According to DFT-r2SCAN, MgCaGe (space group P4/nmm) has a unit-cell parameter a of 4.406 angstrom and a length of lattice vector c of 7.294 angstrom.

According to r²SCAN+rVV10, Mo4SSe2Te5 (space group Cm) has a unit-cell parameter a of 28.24 angstrom, a unit-cell edge length b of 3.433 angstrom and a length of lattice vector c of 5.941 angstrom.